DFT results

r2SCAN+U predicts that Pu2F5 in Ibam, orthorhombic has a mean Bader charge (Pu) of 2.04 e and a mean Bader charge (F) of -0.82 e.
r2SCAN predicts that PdAg2Zn in P4/mmm, tetragonal has a mean Bader charge (Pd) of -0.34 e, a mean Bader charge (Ag) of -0.05 e and a mean Bader charge (Zn) of 0.43 e.
r2SCAN predicts that CaScHf2N4 in Imma, orthorhombic has a mean Bader charge (Ca) of 1.38 e, a mean Bader charge (Sc) of 1.80 e, a mean Bader charge (Hf) of 2.26 e and a mean Bader charge (N) of -1.93 e.
r2SCAN gives BaCm(PO4)2 in C2/c, monoclinic a mean Bader charge (Ba) of 1.73 e, a mean Bader charge (Cm) of 2.41 e, a mean Bader charge (P) of 3.87 e and a mean Bader charge (O) of -1.49 e.
r2SCAN gives Y6PaO12 in R-3 a mean Bader charge (Y) of 2.24 e, a mean Bader charge (Pa) of 2.93 e and a mean Bader charge (O) of -1.36 e.
r2SCAN predicts that LaSiF7 in P21/m, monoclinic has a mean Bader charge (La) of 2.46 e, a mean Bader charge (Si) of 3.43 e and a mean Bader charge (F) of -0.84 e.
r2SCAN+rVV10 predicts that C4H5N5O4 in Pc, monoclinic has a mean Bader charge (C) of 0.72 e, a mean Bader charge (H) of 0.26 e, a mean Bader charge (O) of -0.51 e and a mean Bader charge (N) of -0.42 e.
r2SCAN+rVV10 predicts that C14H20O3S in C2, monoclinic has a mean Bader charge (C) of 0.02 e, a mean Bader charge (H) of 0.05 e, a mean Bader charge (O) of -1.30 e and a mean Bader charge (S) of 2.63 e.
r2SCAN predicts that CdSe2O5 in C2/c, monoclinic has a mean Bader charge (Cd) of 1.44 e, a mean Bader charge (Se) of 2.09 e and a mean Bader charge (O) of -1.12 e.
r2SCAN+rVV10 gives C14H15NO2S in P-1, triclinic a mean Bader charge (C) of -0.02 e, a mean Bader charge (H) of 0.09 e, a mean Bader charge (O) of -1.40 e, a mean Bader charge (N) of -1.40 e and a mean Bader charge (S) of 3.17 e.
r2SCAN gives Ag2UO2(PO4)2 in C2/m, monoclinic a mean Bader charge (Ag) of 1.14 e, a mean Bader charge (U) of 3.15 e, a mean Bader charge (P) of 3.88 e and a mean Bader charge (O) of -1.32 e.
r2SCAN+rVV10 predicts that Gd2SiI2 in P-3m1, trigonal has a mean Bader charge (Gd) of 1.65 e, a mean Bader charge (Si) of -1.95 e and a mean Bader charge (I) of -0.68 e.
r2SCAN gives La2AuO4 in Cmce, orthorhombic a mean Bader charge (La) of 2.12 e, a mean Bader charge (Au) of 0.71 e and a mean Bader charge (O) of -1.24 e.
r2SCAN predicts that VFeRuIr in Pmmm, orthorhombic has a mean Bader charge (V) of 1.24 e, a mean Bader charge (Fe) of 0.46 e, a mean Bader charge (Ru) of -0.53 e and a mean Bader charge (Ir) of -1.17 e.
r2SCAN+rVV10 predicts that AgRh2Te4 in Fd-3m, cubic has a mean Bader charge (Ag) of 0.07 e, a mean Bader charge (Rh) of -0.17 e and a mean Bader charge (Te) of 0.07 e.
r2SCAN+rVV10 predicts that CH2N5Rb in Pnma, orthorhombic has a mean Bader charge (Rb) of 0.88 e, a mean Bader charge (C) of 1.52 e, a mean Bader charge (N) of -0.66 e and a mean Bader charge (H) of 0.46 e.
r2SCAN gives Nb2Ni2In in P42/mnm, tetragonal a mean Bader charge (Nb) of 1.01 e, a mean Bader charge (Ni) of -0.94 e and a mean Bader charge (In) of -0.15 e.
r2SCAN+rVV10 gives Sr3Sc2Bi4 in C2/m, monoclinic a mean Bader charge (Sr) of 1.40 e, a mean Bader charge (Sc) of 1.46 e and a mean Bader charge (Bi) of -1.78 e.
r2SCAN+rVV10 predicts that BaVP in P4/nmm, tetragonal has a mean Bader charge (Ba) of 0.89 e, a mean Bader charge (V) of 0.92 e and a mean Bader charge (P) of -1.81 e.
r2SCAN+U+rVV10 gives C4H20MnN4O18V6 in P-1, triclinic a mean Bader charge (N) of -1.16 e, a mean Bader charge (H) of 0.34 e, a mean Bader charge (Mn) of 1.68 e, a mean Bader charge (V) of 2.27 e, a mean Bader charge (C) of 0.30 e and a mean Bader charge (O) of -1.03 e.
r2SCAN predicts that ZrNb2As in Cmcm, orthorhombic has a mean Bader charge (Zr) of 1.22 e, a mean Bader charge (Nb) of 0.21 e and a mean Bader charge (As) of -1.64 e.
r2SCAN+U predicts that FeHf(SO4)3 in Cc, monoclinic has a mean Bader charge (Fe) of 1.64 e, a mean Bader charge (Hf) of 2.86 e, a mean Bader charge (S) of 4.15 e and a mean Bader charge (O) of -1.41 e.
r2SCAN+rVV10 gives RbNaTlBi in R3m, rhombohedral a mean Bader charge (Rb) of 0.73 e, a mean Bader charge (Na) of 0.78 e, a mean Bader charge (Tl) of -0.20 e and a mean Bader charge (Bi) of -1.31 e.
r2SCAN gives Y6Cu5Ga in Cmmm, orthorhombic a mean Bader charge (Y) of 1.51 e, a mean Bader charge (Cu) of -1.49 e and a mean Bader charge (Ga) of -1.64 e.